C15 GdMn2: calculated and measured properties

Net moment. Calculations give 0 μB/atom with r2SCAN+rVV10. Measurements give 0.967 μB (saturation moment per atom, C15, 4.2 K, extrapolated to infinite field, magnetization).